Computed values

Crystal	Symmetry	Functional	Remark	C<sub>11</sub> [GPa]	C<sub>12</sub> [GPa]	C<sub>13</sub> [GPa]	C<sub>33</sub> [GPa]	C<sub>44</sub> [GPa]
rhombohedral Ni<sub>7</sub>Co	R-3m	r²SCAN	doubtful: the cell is unstable against strain in DFT	373.9	167.5	97.24	446.2	35.15
MgSbAlTe4	I-4	PBEsol	doubtful: the cell is unstable against strain in DFT	36.85	23.87	15.52	27.06	-1.86